Calculations on the (001) surface plane of Cr3Ba2As2O2 in I4/mmm (outermost layer a half layer of Ba, subsurface CrO2 and, on the other side, outermost layer a half layer of Ba, subsurface As) with r²SCAN yield a mean surface energy of 1.00 J/m² and a mean tensile surface stress averaged over directions of 0.7 N/m. Calculations on the (20-1) surface plane of Ti5Sr4Si4O22 in C2/m (outermost layer a half layer of O, subsurface Sr and O and, on the other side, outermost layer a half layer of O, subsurface TiO2) with r²SCAN yield a mean surface energy of 1.18 J/m², a filled surface states above valence top of 0.34 eV and a mean tensile surface stress averaged over directions of -0.6 N/m. With r²SCAN, we obtain for the (10-1) surface of CrCo3P4 in Pm (ending in P over CrCoP and, on the other side, ending in P over P and 2 Co) a mean surface energy of 1.44 J/m² and a mean tensile surface stress averaged over directions of 2.5 N/m. With r²SCAN, we obtain for the (100) surface of Pd8Al21 in I41/a (ending in Pd over Pd and PdAl3 and, on the other side, ending in PdAl3 over 2 Al) a mean surface energy of 1.31 J/m² and a mean tensile surface stress averaged over directions of 1.9 N/m.